DFT results

Cd₅HgSe₄Te₂ (space group Cm), neutral Se vacancy defect (VSe) (site 4 of 4), 36-atom cell, chemical potentials of the pure elements by r²SCAN+rVV10 (remark: doubtful: it includes the strain energy of another functional's geometry) -> defect formation enthalpy ΔH_f 3.04 eV
Ta₂NbN₃ (space group P6₃/mmc), neutral interstitial B atom (Bᵢ), 48-atom cell, chemical potentials of the pure elements by SCAN (remark: doubtful: it includes the strain energy of another functional's geometry) -> defect formation enthalpy ΔH_f 3.24 eV
CrHfCN (space group P3m1), neutral C vacancy defect (VC) (site 2 of 3), 48-atom cell, chemical potentials of the pure elements by MS-PBEl (remark: doubtful: it includes the strain energy of another functional's geometry) -> defect formation enthalpy ΔH_f 1.40 eV
HfZrCTe (space group P3̄m1), neutral Te antisite on the Hf site (TeHf), 32-atom cell, chemical potentials of the pure elements by r2SCAN -> defect formation enthalpy ΔH_f 6.00 eV
MgY4Ga3 (space group P4/mmm), neutral Mg vacancy, 32-atom cell, from the pure elements by LDA (remark: doubtful: it includes the strain energy of another functional's geometry) -> defect formation enthalpy ΔH_f 0.70 eV
Ti6PtTe2 (space group P-62m), neutral Te vacancy, 27-atom cell, from the pure elements by r²SCAN+SOC (remark: doubtful: it includes the strain energy of another functional's geometry) -> defect formation enthalpy ΔH_f 4.15 eV
Ba₂MgCu₃As₄ (space group P4̄m2), neutral interstitial C atom (Cᵢ), 30-atom cell, chemical potentials of the pure elements by PET-OMAD-S (machine-learned potential) -> defect formation enthalpy ΔH_f 3.48 eV
Li₂VF₆ (space group P4₂/mnm), neutral interstitial Li (Liᵢ), 36-atom cell, chemical potentials of the pure elements by r²SCAN+rVV10 (remark: doubtful: it includes the strain energy of another functional's geometry) -> defect formation enthalpy ΔH_f -3.18 eV
La₂Cu₃Al (space group P6₃/mmc), neutral La antisite on the Al site (LaAl), 36-atom cell, chemical potentials of the pure elements by HSE06 (remark: doubtful: it includes the strain energy of another functional's geometry) -> defect formation enthalpy ΔH_f 3.23 eV
ZrMoN₂ (space group P6̄m2), neutral N vacancy defect (VN) (next to 2 Mo and 3 Zr), 32-atom cell, chemical potentials of the pure elements by r²SCAN+SOC -> defect formation enthalpy ΔH_f 1.97 eV
ordered Ga₀.₂₅Al₀.₇₅Sb (space group Pm), neutral Ga vacancy defect (VGa), 32-atom cell, chemical potentials of the pure elements by HSE06 (remark: doubtful: it includes the strain energy of another functional's geometry) -> defect formation enthalpy ΔH_f 3.34 eV
La₃Y₅S₈ (space group R3̄m), neutral S vacancy defect (VS) (next to 2 La and 4 Y), 32-atom cell, chemical potentials of the pure elements by r²SCAN+rVV10 -> defect formation enthalpy ΔH_f 4.91 eV